Computed values

We ran PBEsol on barium hexafluorohafnate (R-3m) and found that its effective mass of electrons is 0.80 m0.

When SrCaSn2Te2S2 (P2/m) is calculated with r²SCAN, the effective mass of electrons is 0.29 m0.